DFT results

monoclinic YBiO$_{4}$ (C2/c, #15) by r²SCAN+rVV10 => computed smallest direct band-gap energy E$_{g}$,dir 1.35 eV
triclinic Mg$_{5}$Nb$_{4}$O$_{15}$ (P1, #1) by HSE06 => computed smallest direct band-gap energy E$_{g}$,dir 4.79 eV